Compound, Space group, System, Functional, Calculated band gap [eV], experiment
InAl2PAs2, "I-4m2, #119", under an applied pressure of 2 GPa, PBE, 1.33, -
Al3PAs2, "Imm2, #44", -, B3LYP, 2.78, -
γ-CuCl, -, -, HSE06, 2.35, band gap = 3.4 eV (0 K)
Mg4SeTe3, Cm, +1.5% biaxial strain in the (001) plane, B3LYP, 3.17, -
Mg3CTe, "Pm-3m, #221", (001) in-plane biaxial strain of -1.6%, PBE, 0.63, -
GaAl2P2As, "Imm2, #44", -, HSE06@PBE, 2.15, -
InGaO3, "R32, #155", -, HSE06@PBE, 3.20, "InGaO3 (β-Ga2O3 type, C2/m): band gap = 3.3 eV (approximate)"
AgO4I, "I-42m, #121", -, HSE06, 1.65, AgO4I (I41/a): band gap = 1.69 eV (direct)
InScGaAlO6, "R3, #146", +1.5% uniaxial deformation along [0001], AM05, 3.00, -
rhombohedral NaNbO3, "R3c, #161", -, HSE06@PBE, 4.71, NaNbO3 (Pbcm): band gap = 3.4 eV (approximate typical value)
wurtzite SiGe, P63mc, "+3.6% biaxial strain in the (0001) plane, other dimensions held", HSE06, 0.50, "Si0.5Ge0.5 (alloy, amorphous): optical gap = 1.43 eV (film, hydrogenated a-Si,Ge:H, about 50 at.% Ge, magnetron sputtered, Tauc plot)"
SnGe2Te3, Cm, -3% biaxial strain in the (100) plane, HSE06@PBE, 0.32, -